Computed values

Formula	Space group	Case	Method	Shortest Ge-Ge distance (among the unstrained crystal's neighbours, at the highest stress) [Å]	Longest Ge-Ge distance (among the unstrained crystal's neighbours, at the highest stress) [Å]
Ge	Fd$\bar{3}$m	in shear on (110) along [001], other stresses relaxed	r²SCAN	2.42	2.72